Simulation summary

## substitutional magnesium on an zirconium site in a-Ni50Zr50, unweighted average over sites
r²SCAN results
remark: not checked against measurements; a learned potential made the glass; only 2 sites gave a value; sites were chosen for an easy hop of the host's atom
binding energy to a neighbouring Zr vacancy (positive if they attract): -0.05 eV
barrier to hop into a neighbouring Zr vacancy: 0.17 eV

## substitutional gold on an zirconium site in a-ZrB2, unweighted average over sites
PBEsol on r2SCAN geometries results
remark: not checked against measurements; a learned potential made the glass; some hops differ from the host atom's; sites were chosen for an easy hop of the host's atom
binding energy to a neighbouring Zr vacancy (positive if they attract): 0.47 eV